H/Si(100)-(2×1) with one H at each end of every dimer, reaction Si-H* + AlMeCl2 → Si-AlCl2* + CH4 (ligand exchange on a hydrogen-ended surface), 1.18 nm² cell; transition-state theory on r2SCAN+rVV10 (remark: not checked against measurements); log10 of the rate of crossing the barrier in s⁻¹ (from the gas at 1 Torr, per free site, 100 °C) -7.9; log10 of the rate of crossing the barrier in s⁻¹ (from the gas at 1 Torr, per free site, 200 °C) -6.0; log10 of the rate of crossing the barrier in s⁻¹ (from the gas at 1 Torr, per free site, 300 °C) -4.7; log10 of the rate of crossing the barrier in s⁻¹ (from the gas at 1 Torr, per free site, 400 °C) -3.8; log10 of the rate constant of crossing the barrier in s⁻¹ (from the adsorbed state, 100 °C) -4.7; log10 of the rate constant of crossing the barrier in s⁻¹ (from the adsorbed state, 200 °C) -1.1
isolated Fe adatom at the B-type step (triangular microfacet) on Ti(0001); GGA-PBEsol (remark: the same calculation in r2SCAN+rVV10 missed its lab check on metal adatoms; the adatom is metastable, as it's lower once it enters or rearranges the surface; functionals disagree on its spin); adsorption energy at the step's foot, from the free atom (negative if bound) -5.948 eV
amorphous InGaO_x (In/Ga = 1/1), O atom (bonded to 1 In and 3 Ga; 3.93 Å from the defect) at interstitial H (charge +1; as a hydroxyl; nearest metals Ga at 2.5 Å, In at 2.6 Å, Ga at 2.6 Å, Ga at 2.7 Å and In at 2.8 Å); r²SCAN (remark: not checked against measurements; a learned potential made the glass; includes a lasting rearrangement of the glass; without the cell's charged background, about 0.2 eV higher per unit of positive charge; with the core hole its sign may differ); initial-state O 1s binding-energy shift (relative to its element's mean in the defect-free film) -0.30 eV; initial-state O 1s binding-energy shift (relative to the same atom without the defect) 0.14 eV
alpha-Al2O3 (space group R-3c), C on O's site next to Si on Al's site, in its lowest form at each charge; DD-r2SCAN (remark: the supercell may bias an open shell's anisotropy; not checked against measurements); lowest principal value of the elastic dipole (positive if it expands the crystal) (charge +1, Fermi level at the valence band top) -2.2 eV; middle principal value of the elastic dipole (positive if it expands the crystal) (charge +1, Fermi level at the valence band top) 1.4 eV; highest principal value of the elastic dipole (positive if it expands the crystal) (charge +1, Fermi level at the valence band top) 13.0 eV
AlN (aluminum nitride), P_N center, net spin 1 μB at charge +1 and 0 μB at charge 0; HISS (remark: from an extrapolated curve; such barriers missed their lab check, and real ones can be far lower); classical capture barrier from the configuration-coordinate curves (hole capture at charge 0) 0.10 eV
GeSe₂ (amorphous), one N2 molecule; PBE0-D3(BJ) on r2SCAN+rVV10 geometries (remark: not checked against measurements; a learned potential made the glass; in some cells the top is approximate, as no saddle converged); barrier to permeation (highest point of the easiest path through the glass, relative to the free gas, median over 5 cells) 0.56 eV
Mn4 cluster on defective freestanding 1L-MoS₂, with 1 of every 16 top-face S atoms missing, lowest form found, unreacted with the surface; r2SCAN+rVV10 (remark: this method missed its lab check; its magnetic state differs between methods; the flat form isn't level); binding energy per atom against free atoms (positive if bound) 2.38 eV
V_Ge near the SiO₂/Si₀.₅Ge₀.₅(001) interface with Si₀.₅Ge₀.₅ coherently strained to Si, 3.3 Å into the Si0.5Ge0.5 from interface 2, at a site bonded to 2 Ge + 2 Si; r²SCAN (remark: one site in one model; one charge is only metastable; not converged with the cell's size; the same calculation in HSE06 missed its lab check); transition level above valence band of Si0.5Ge0.5 (+1/0) -0.21 eV
hexagonal Pd₂Si (palladium silicide) (space group P6̄2m, #189), Mnᵢ center; r²SCAN (remark: not checked against measurements); solution energy (against bulk Mn) 0.19 eV
polar o-phase (Pca21) ZrO₂ (101) film with 8 layers of metal ions and vacuum on both sides, polar axis c, in-plane lattice relaxed, with areas as cut, with 1 × (OH⁻ added on the positive face and H⁺ added on the negative face) per 37 Å² cell; r2SCAN+rVV10 (remark: not checked against measurements; rough, as the bare film leaves this phase); energy change from the bare film (per pair of charges put on the faces, taking up H2O, negative if favorable) -2.570 eV
tetragonal SnO₂ (P42/mnm) with 3.12% of the O atoms replaced by Se (1.7×10²¹ cm⁻³), periodic array of neutral dopants, at the undoped r2SCAN lattice, site symmetry m, no spin-orbit coupling; HSE06 on r2SCAN geometries (remark: not checked against measurements); theoretical band gap of the undoped host 2.827 eV
F-covered Nb(110) at a coverage of 6.5 F atoms/nm², starting from the clean surface, 0.92 nm² cell; r2SCAN+rVV10 (remark: from a provisional projection); mean ICOHP of the intact back bonds to Nb before the modification (surface Nb bonded to 1 F of the added atoms) -2.13 eV; mean ICOHP of the intact back bonds to Nb after the modification (surface Nb bonded to 1 F of the added atoms) -2.03 eV